Computed values

Calculations on PuMn2Na3O6 (No. 12) with r2SCAN+U yield a Mn-site μ_spin magnitude (incl. SOC) of 4.26 μB and a Pu-site μ_spin magnitude (incl. SOC) of 2.55 μB. Calculations on Al4Ga3MgLa2 (No. 115) with r2SCAN meta-GGA yield an average Bader volume of La of 24.1 Å^3, an average Bader volume of Mg of 6.9 Å^3, an average Bader volume of Ga of 28.3 Å^3 and an average Bader volume of Al of 17.8 Å^3. With r2SCAN meta-GGA, we obtain for In2Zn2Mg2Sr (No. 166) an absorptive part of the interband relative permittivity at 3 eV of 13 and an absorptive part of the interband relative permittivity at 5 eV of 3.1. With r2SCAN+rVV10 shifted to the HSE06 gap, we obtain for TbAg3(CN)6·3H2O (No. 193) a RI (long-wavelength limit) of 1.88, an optical dielectric constant of 3.52, a n(589 nm) of 1.96, a birefringence Δn at long wavelengths of 0.105, an optical birefringence at 589 nm of 0.049 and an Abbe number (νd) of 12. With r2SCAN+rVV10, we obtain for ScKP2Se7 (No. 5) a mh* along [101] of 0.52 m_e, a hole effective mass along b of 3.2 m_e and a hole effective mass at 19° from [10−1] of 5.8 m_e. With r2SCAN + spin-orbit coupling, we obtain for Cu4BaSeS2 (No. 123) a spin splitting of the valence band of 0.00 meV, a valence-band spin-splitting coefficient α of 0.00 eV Å, a spin-splitting energy ΔE (CB) of 0.00 meV and a spin-splitting coefficient αCB of 0.00 eV Å. Calculations on BiSbF8 (No. 11) with r2SCAN+rVV10 yield a pressure coefficient of the band gap dE_g/dP of -23.5 meV/GPa, a computed dE_g/d ln V of 0.86 eV, a computed slope of the minimum direct gap vs. ln(V/V0) of 0.61 eV and a bulk modulus of elasticity of 36.4 GPa. Calculations on Gd2TeSe2 (No. 71) with r2SCAN+rVV10 yield a Weiss constant θ of -29 K. Calculations on PaMnRa2O6 (No. 139) with r2SCAN+U shifted to the HSE06 gap yield a RI (long-wavelength limit) of 2.08, an optical dielectric constant of 4.34, a n(589 nm) of 2.14, a birefringence Δn at long wavelengths of 0.091, an optical birefringence at 589 nm of 0.117 and an Abbe number (νd) of 26. With r2SCAN meta-GGA, we obtain for Sc3TeSe (No. 11) a magnetic moment of 0.00 Bohr magnetons per atom. With r2SCAN meta-GGA, we obtain for RbBe2F5 (C2) a ratio of bulk modulus to shear modulus of 1.36, a speed of longitudinal sound waves of 3.72 km/s, a vt of 2.27 km/s, an average speed of sound of 2.50 km/s, a Debye characteristic temperature of 309 K and a minimal lattice thermal conductivity (k_min) of 0.79 W m-1 K-1. With r2SCAN + spin-orbit coupling, we obtain for Sb4S5Cl2 (No. 62) a spin splitting of the valence band of 0.00 meV, a valence-band spin-splitting coefficient α of 0.00 eV Å, a spin-splitting energy ΔE (CB) of 0.00 meV and a spin-splitting coefficient αCB of 0.00 eV Å.